Computed values

With transition-state theory on r²SCAN+rVV10, we obtain for bis(ethylcyclopentadienyl)ruthenium adsorbed on a full inhibitor layer of (tert-butyl)(dimethylamino)dimethylsilane (bound by SiMe2(tBu)(NMe2) + H* → SiC6H15* + C2H7N; 2.1 per nm²) on amorphous SiO2 with 4.1 OH per nm² (1.45 nm² cell, gas at 10 Pa) (remark: not checked against measurements; one patch of a glass that a learned potential made; the slab has a lower form; with estimated vibrations) a log10(equilibrium coverage) of the molecularly adsorbed species at 250 °C, as a fraction of sites and with reactions neglected of -7.4.